Computed values

According to r²SCAN, a (001)-oriented L-Mg2NF surface (top layer Mg, then NF) has a Δz of surface Mg (positive away from the slab center) of -0.11 angstrom.
At the r²SCAN+rVV10 with HSE06 band edges level, the F_Se defect in Ag3VSe3S in #160 shows a charge-state transition level (0/+1) referenced to the VBM of 0.11 eV and a charge-state transition level (0/+1) under the CBM of 1.44 eV.
At the r²SCAN with HSE06 band edges level, P on Si's site in orthorhombic BaSi2 in Pnma (site 4c at 0.2 0.25 0.47, in the growth that favours it most) (remark: further charges may be stable) shows a defect formation energy ΔH_D,q (q = +1, E_F = E_V) of -0.04 eV.
At the r²SCAN level, a (10-11)-oriented NiAs-type molybdenum mononitride surface in #194 (top layer Mo, then N and, on the other side, top layer N, then Mo) shows an average surface energy of the two slab faces of 2.30 J m⁻² and an azimuthally averaged mean surface stress (tensile > 0) of 2.4 N/m.
At the r²SCAN+rVV10 level, a self-localized hole in CsTmZnTe3 in #63 (remark: no self-trapped carrier was found) shows an E_ST of 0.00 eV.
At the r²SCAN level, the (0001) surface of YAlSi2 in P-3m1 (ending in Al over Si) shows a vacuum work function of 4.2 eV.
According to r²SCAN, the Al_Sc defect in cubic scandium oxide in #206 has a charge-state transition level (0/+1) referenced to the VBM of -0.14 eV and a charge-state transition level (−1/0) referenced to the VBM of 4.69 eV.
According to r²SCAN with HSE06 band edges, the Va_P defect in RuPS in #14 (at the chemical potential limit most favorable to the defect) (remark: further charges may be stable) has a defect formation energy E^f for a mid-gap Fermi level of 2.56 eV.
According to r²SCAN+U, a (12-1)-oriented BaMgMnF7 surface in #14 (top layer half a plane of F, then half a plane of F and F) has a filled surface-state level above E_v of 0.73 eV and a direction-averaged surface stress (tensile positive) of 0.3 N/m.
According to HSE06, a (110)-oriented ordered AgInSe0.5S1.5 surface in #5 (top layer Ag, then S, from the bulk band edges) has an E_vac − E_CBM of 4.7 eV.
At the r²SCAN level, a random solid solution of Ti0.75Zn0.25NiSb in #216 shows a mixing enthalpy of -39.6 meV per atom, an interaction parameter Ω of -0.633 eV per shared site, a mass per unit volume of 7.50 g/cc and a volume expansion relative to Vegard's rule of -0.1 %.
According to r²SCAN+U+rVV10, Li2WBr6 in R-3 has a ΔH_f of -1.1 eV/atom.
At the HSE06 level, the Va_Sn defect in ilmenite-type magnesium metastannate in #148 shows a charge-state transition level (−4/−3) referenced to the VBM of 3.45 eV and a charge-state transition level (−4/−3) under the CBM of 1.07 eV.
According to PBE0, the Mg_Hf-F_O associate in ferroelectric orthorhombic hafnium oxide has a charge-state transition level (−3/−1) referenced to the VBM of 6.18 eV.
At the DD-RSH-CAM level, S vacancy in zinc-blende CdS in F-43m shows a charge-state transition level (0/+2) referenced to the VBM of 1.82 eV and a charge-state transition level (0/+2) under the CBM of 0.86 eV.
According to r²SCAN with HSE06 band edges, S vacancy in IrPS in P213 (in the growth that favours it most) has a defect formation energy E^f for a mid-gap Fermi level of 2.96 eV.
According to r²SCAN with HSE06 band edges, interstitial H in Hf3GeO8 in P-43m (in the growth that favours it most) has a defect formation energy E^f for a mid-gap Fermi level of 1.13 eV.
According to HSE06, a random solid solution of ScNb0.25Ta0.75O4 in #13 has a theoretical electronic band gap of 5.4 eV.
At the HSE06 level, CdI2 in P3m1 shows a theoretical monolayer energy gap of 3.45 eV.
At the HSE06 level, C6H6BrClKNO3S in P21/c shows a theoretical monolayer energy gap of 4.41 eV.
At the r²SCAN with HSE06 band edges level, the N_Ga defect in alpha-gallium nitride shows a charge-state transition level (+1/+2) referenced to the VBM of 0.74 eV, a charge-state transition level (+1/+2) under the CBM of 2.46 eV, a charge-state transition level (0/+1) referenced to the VBM of 1.95 eV and a charge-state transition level (0/+1) under the CBM of 1.25 eV.
At the r²SCAN with HSE06 band edges level, the La_i defect in pyrochlore lanthanum zirconate (at the chemical potential limit most favorable to the defect) (remark: further charges may be stable) shows a defect formation energy ΔH_D,q (q = +3, E_F = E_V) of -8.20 eV, a defect formation energy ΔH_D,q (q = +2, E_F = E_V) of -3.59 eV and a defect formation energy ΔH_D,q (q = +1, E_F = E_V) of 0.44 eV.
According to r²SCAN with HSE06 band edges, the Se_i defect in beta-silver bismuth selenide (at the chemical potential limit most favorable to the defect) (remark: further charges may be stable) has a defect formation energy ΔH_D,q (q = 0, E_F = E_V) of 1.33 eV and a defect formation energy ΔH_D,q (q = -2, E_F = E_V) of 3.22 eV.
According to HSE06, a (110)-oriented Ni2Mn3O8 surface in #12 (top layer O, then O and Ni, from the bulk band edges) has an E_vac − E_CBM of 4.6 eV.